DFT results

At the rev-vdW-DF2 on r²SCAN+rVV10 geometries level, one Ne atom in low-density amorphous SiO2 (bottleneck of one cell, d(center–nearest atom) = 3.08 Å in the unperturbed host, guest–host d_min = 3.08 Å for Ne···O) (remark: not checked against measurements; the glass is a bond-switching model; the barrier is only a lower bound for its path; a lower path may be missing; the top is approximate, as no saddle converged) shows an overall permeation barrier along the optimal minimum-energy path (MEP) through the glass, referenced to the isolated gas species of -0.05 eV and a migration barrier from the lowest-energy site to the highest saddle point on the most favorable path through the glass of 0.04 eV.